First-principles data

Task: estimate the PBEsol result for lithium orthothiosilicate (P42/nmc).
Answer: formation energy -1.20 eV per atom

Q: What does r2SCAN+U give for iron carbonate (C2/c)?
A: The formation energy is -1.61 eV per atom.
As measured, FeCO3 (siderite, R-3c) has a formation enthalpy of -740.57 kJ/mol (298 K).